Computed values

1. H-covered AlN(0001)-2×2 with N adatoms, neutral Sb atom on N's site, lateral cell size 1.00 nm²: r²SCAN+rVV10 (remark: includes a rearrangement of the surface) mean length of the Sb atom's bonds to the host (in an adatom's place) 2.72 Å, mean length of the Sb atom's bonds to the host (in the second atomic layer) 2.59 Å, mean length of the Sb atom's bonds to the host (in the fourth atomic layer) 2.52 Å